Calculated properties

Compound, System, Theory, Remark, Result
free pair of neutral vanadium and rhodium atoms, lowest electronic state identified, scalar-relativistic r2SCAN, -, ε_HOMO(R = 1.2 Å) -3.27 eV; ε_HOMO(R = 1.3 Å) -3.17 eV; ε_HOMO(R = 1.4 Å) -3.02 eV; ε_HOMO(R = 1.5 Å) -2.66 eV; ε_HOMO(R = 1.6 Å) -2.91 eV; ε_HOMO(R = 1.8 Å) -3.38 eV
(22-41) symmetric tilt grain boundary about the [1-100] axis in hcp Hf, -, r²SCAN, this method missed its lab check; may depend on the cell's size, interfacial energy of the grain boundary 0.753 J m⁻²; excess volume per unit interface area 0.10 Å
amorphous-phase InGaZnO4, "Zn atom (neighbours O at 1.95, 1.98 and 2.02 Å; nearest metal Ga at 2.79 Å; 3.61 Å from the defect) at an O vacancy (charge +1; the missing O was bonded to 2 Ga and 1 Zn; nearest metals Ga at 2.3 Å, Zn at 2.7 Å, Ga at 3.2 Å, Ga at 3.3 Å and Zn at 3.5 Å)", HSE06 on r2SCAN geometries, a learned potential made the glass; this form is never the stable one in HSE06, s-channel spin population in the atom's projector augmented-wave sphere 0.048 electrons; p component of the local spin magnetization in the PAW sphere 0.050 electrons; atomic d spin population ρ_d within the PAW radius 0.008 electrons
the gas-phase dissociative electron attachment e⁻ + B(SH) → B + SH⁻, -, ωB97M-V//ωB97X-D3(BJ), not checked against measurements, thermochemical threshold at 0 K 1.91 eV
α-gallium nitride, "B incorporated on the Ga sublattice adjacent to As incorporated on the N sublattice, lowest-energy configuration for each charge state", HSE06, not checked against measurements, "lowest principal value of the elastic dipole tensor for q = +1, E_F = E_VBM (positive = expansive) 4.5 eV; second-largest principal value of the elastic dipole tensor P_ij at q = +1 with the Fermi level at the valence band edge (positive sign for expansion) 5.6 eV; most positive principal value of the elastic dipole tensor for charge state +1, Fermi level pinned at the VBM (positive for an expansive defect) 8.5 eV"
"wurtzite AlN with In on 8.33% of the cation sites, with the dopants confined to every second basal plane", "stress-free, Al44In4N48 cell, single domain", LDA, the same calculation in r2SCAN+rVV10 missed its lab check, "piezoelectric charge coefficient (d33) 5.7 pm/V; piezoelectric charge coefficient (d31) -2.5 pm/V; piezoelectric charge coefficient (d15) -3.6 pm/V; piezoelectric strain coefficient d33,f of a laterally clamped film, along c 4.20 pm/V"
aqueous cleavage of the Si-N bond of Si(OH)3-NH2 (a cluster model of silicon nitride) by acetic acid, "3 added explicit waters, c(etchant) = 1 mol/L, along the associative path", ωB97M-V/C-PCM//B3LYP-D4, this method missed its lab check; the change with temperature is unreliable; ωB97M-V's Si-N barriers are far below those from measured etch rates, base-10 logarithm of the per-bond Eyring rate in s⁻¹ at 80 °C and an etchant concentration of 1 mol L⁻¹ 8.4
"adsorption structure of SiHCl3 on bare, non-hydroxylated β-Ga2O3(010)", "coverage 0.73 per nm², reacted: split into SiHCl2 (on Ga and O) and Cl (on Ga), 1 Si-Cl bond opened", rev-vdW-DF2//r2SCAN+rVV10, "not checked against measurements; the surface is metastable, as it has a lower form; other products may be lower", "energy of reactive adsorption from the gas phase, negative for exothermic adsorption -2.89 eV"